{"compound": "Sc5Ru4Au intermetallic", "space_group": "P4/mmm", "system": "(110)-oriented surface, 9.1 Å thick film", "method": "HSE06", "remark": "doubtful: it includes the strain energy of another functional's geometry", "surface formation energy [J/m2]": 1.97}
{"compound": "Rh2Pt3 intermetallic", "space_group": "I4/mmm", "system": "(110)-oriented surface, 7.7 Å thick film", "method": "PBEsol", "surface formation energy [J/m2]": 2.44}
{"compound": "Cu2ZnAl2 intermetallic", "space_group": "Pmmn", "system": "(100)-oriented surface, 8.1 Å thick film", "method": "SevenNet-l3i5 (machine-learned potential)", "surface formation energy [J/m2]": 1.14}
{"compound": "hafnium ruthenium silicide HfRuSi", "space_group": "Pnma", "system": "(100)-oriented surface, 15.9 Å thick film", "method": "OFR2", "remark": "doubtful: it includes the strain energy of another functional's geometry", "surface formation energy [J/m2]": 2.77}
{"compound": "La3PtCu intermetallic", "space_group": "C2/m", "system": "(010)-oriented surface, 8.1 Å thick film", "method": "r²SCAN", "surface formation energy [J/m2]": 1.01}
{"compound": "Pt8Ag intermetallic", "space_group": "P-31m", "system": "(0001)-oriented surface, 13.6 Å thick film", "method": "EAM (force field)", "surface formation energy [J/m2]": 2.31}
{"compound": "K5H4F", "space_group": "Immm", "system": "(100)-oriented surface, 7.8 Å thick film", "method": "PBEsol", "surface formation energy [J/m2]": 0.33}
{"compound": "Pd3Au2Al intermetallic", "space_group": "Cmmm", "system": "(010)-oriented surface, 6.2 Å thick film", "method": "PBEsol", "surface formation energy [J/m2]": 1.67}